DFT results

1. inward diffusion of N at the Ni/Si-terminated NiSi(010) surface, axes b < a < c, the most weakly bound atom of an adsorbed layer of 10.4 N atoms/nm² (6 per cell), with the others left on the surface, from its most stable site on the surface to that up to 2.15 Å deep: rev-vdW-DF2 (remark: not checked against measurements; a lower route may have been missed; the saddle leads to a state with a displaced host atom) overall electronic energy barrier (w/o ZPVE) 1.47 eV, ZPE(TS) − ZPE(IS) -0.02 eV, frequency factor at 300 °C 7.6e+12 s⁻¹
2. reaction Si2Cl6* → 2 SiCl3* on Si-terminated IrSi(011) (axes b < a < c) precovered with 5.1 F per nm², simulation cell of 1.57 nm² in the surface plane: RPBE//rev-vdW-DF2 (remark: only an estimate, as no saddle converged) transition-state level on the energy profile, with the gas-phase reactant as zero 3.67 eV
3. OH-functionalized Si(111) surface with one group bonded to each top-layer Si, band of the Si-O stretch of OH bonded to Hf and Si (2 modes per cell) at the reacting site after the step O-H* + HfCl4 → O-HfCl3* + HCl, lateral cell size 1.2 nm²: DFT-PBEsol (remark: not checked against measurements; an idealized termination; the product may have lower forms; rough, from few k-points) integrated IR absorption intensity per cell, summed over both in-plane polarisations 170 km/mol
4. AlCu (C2/m, No. 12), Cl randomly substituted for Cu, defect-to-lattice-site ratio 6.0:100, corresponding to 12% of the copper positions: LDA on PBEsol geometries (remark: the lattice partly rebuilt itself on relaxing) density of states at the Fermi level 0.25 states/(eV atom)
5. Al8SbAs7 (F-43m), interstitial Cu, an ordered alloy, in the growth that favours it most, with chemical potentials relative to the elements of -0.09 eV for Cu: r2SCAN with HSE06 band edges + a hydrogenic model with r2SCAN's band mass (remark: a lower state may be missing; not checked against measurements) charge-state 0 formation energy (EF at the VB maximum) 2.12 eV
6. single gold adatom on copper (110) subjected to 3% in-plane biaxial compression: transition-state theory on r2SCAN+rVV10 (remark: not checked against measurements) single-path hopping rate in the second most favorable direction at 25 °C 8.5e-05 s⁻¹, single-path hopping rate in the second most favorable direction at 100 °C 0.17 s⁻¹, single-path hopping rate in the second most favorable direction at 250 °C 990 s⁻¹, single-path hopping rate in the second most favorable direction at 400 °C 120000 s⁻¹
7. tetragonal P42/nmc ZrO₂ with Al and V substituting 3.12% and 3.12% of the cations, respectively, relaxed lattice parameters and positions (zero stress), one Zr₃₀AlVO₆₄ SQS, no configurational averaging: r2SCAN+rVV10 average Bader charge of Al 2.58 e, average Bader charge of Zr 2.70 e, average Bader charge of V 2.32 e, average Bader charge of O -1.34 e
8. a shorted capacitor of wurtzite GaN (0001) between V(110) electrodes, 8 cation planes thick, bcc V strained to fit the film, single domain: HSE06 band edges on the r2SCAN+rVV10 line-up (remark: this method missed its lab check; an interface reacted; a band edge is near the Fermi level in r2SCAN+rVV10, so carriers may spill into the film; in GaN, electron barriers came out too high and hole barriers too low) φBn at the interface where P points from the electrode into the film 0.39 eV, electron barrier height for polarization directed toward the interface 1.57 eV, hole barrier Φh at the interface with negative bound polarization charge 2.84 eV, hole barrier height for polarization directed toward the interface 1.65 eV